Calculated properties

1. CuAl₂ (space group I4/mcm), Sb diffusion via vacancies, substituting for Al, as a complex with a vacant Al site: r²SCAN μ(Sb) at the transition state 0 Bohr magnetons, relaxation volume at the saddle point 9.9 Å³, shortest Sb-Cu interatomic distance at the saddle point 2.63 Å, shortest Sb-Al interatomic distance at the saddle point 2.75 Å